First-principles data

* LaMg2Zn (F-43m): DFT-r2SCAN L* 83, CIELAB a* -1, CIELAB b* (+ yellow, − blue) -5, C*ab 5
* Ti2WSn (P4/mmm): DFT-r2SCAN optical reflectivity R at 450 nm 49 %, optical reflectivity R at 550 nm 53 %, optical reflectivity R at 633 nm 56 %, optical reflectivity R at 650 nm 57 %